{"compound": "CuInI4", "space_group": "P-3m1", "method": "LDA", "remark": "doubtful", "DOS within ~0.4 eV of EF [states/eV per atom]": 0.749}
{"compound": "VNbN₂", "space_group": "Pmm2, No. 25", "system": "-1.5% uniaxial strain along [100]", "method": "PBEsol", "DOS within ~0.4 eV of EF [states/eV per atom]": 0.184, "elastic strain energy [meV atom⁻¹]": 3.661, "uniaxial stress (+ tensile, − compressive) [GPa]": -8.269}
{"compound": "CSi2", "space_group": "C2/m", "method": "PBEsol", "DOS within ~0.4 eV of EF [states/eV per atom]": 0.290}
{"compound": "Hf₃P₄", "space_group": "I-43d, No. 220", "method": "r2SCAN", "DOS within ~0.4 eV of EF [states/eV per atom]": 0.136}
{"compound": "NiCoSi", "space_group": "Pnma", "method": "PBEsol", "remark": "doubtful: the average over energy may be far from the value at the Fermi level itself, and can even change the other way", "DOS within ~0.4 eV of EF [states/eV per atom]": 0.713}
{"compound": "AgCuIn", "space_group": "Cm", "method": "rev-vdW-DF2", "DOS within ~0.4 eV of EF [states/eV per atom]": 0.232}
{"compound": "Zn₁₇La₂", "space_group": "R-3m, No. 166", "method": "PBE", "DOS within ~0.4 eV of EF [states/eV per atom]": 0.276}
{"compound": "Nb₃TiO₈", "space_group": "P2/m, No. 10", "method": "PBEsol", "DOS within ~0.4 eV of EF [states/eV per atom]": 0.476}
{"compound": "Co₇Mo₃W₃", "space_group": "R3m, No. 160", "method": "PBEsol", "DOS within ~0.4 eV of EF [states/eV per atom]": 1.099, "spin polarization around the Fermi energy [%]": -3.19, "max. atomic spin moment ms [μ_B]": 0.675}
{"compound": "Zr2HfSnTe8", "space_group": "P2/m", "method": "PBE", "DOS within ~0.4 eV of EF [states/eV per atom]": 0.416}
{"compound": "Ir₃RuO₈", "space_group": "R-3, No. 148", "method": "AM05", "remark": "doubtful", "DOS within ~0.4 eV of EF [states/eV per atom]": 0.581}
{"compound": "CuNiPtMo₉", "space_group": "P4mm, No. 99", "method": "PBEsol", "DOS within ~0.4 eV of EF [states/eV per atom]": 0.762}
{"compound": "Cu₃LaBa₂O₇", "space_group": "Pmmm, No. 47", "system": "at 7.5 GPa", "method": "vdW-DF2", "DOS within ~0.4 eV of EF [states/eV per atom]": 0.315}
{"compound": "ZrNb3O8", "space_group": "Pm", "system": "on the lattice of ZrTi3O8", "method": "rSCAN", "DOS within ~0.4 eV of EF [states/eV per atom]": 0.319}
{"compound": "In₆PAs₂Sb₃", "space_group": "Cm, No. 8", "system": "+0.5% biaxial strain in the (100) plane", "method": "optB88-vdW", "DOS within ~0.4 eV of EF [states/eV per atom]": 0.437}
{"compound": "Ge₈Si₇C", "space_group": "Cm, No. 8", "system": "-1.6% uniaxial strain along [001]", "method": "PBE", "DOS within ~0.4 eV of EF [states/eV per atom]": 0.076}